Simulation summary

Calculations on Hf3CoIn in P21/m with r²SCAN yield a heat of formation of -0.2 eV/atom. With r²SCAN+rVV10, we obtain for C20H18F8I2N4O2 in P-1 an I NQCC (absolute value) of 2103 MHz and a highest pure quadrupole resonance frequency of iodine of 631 MHz.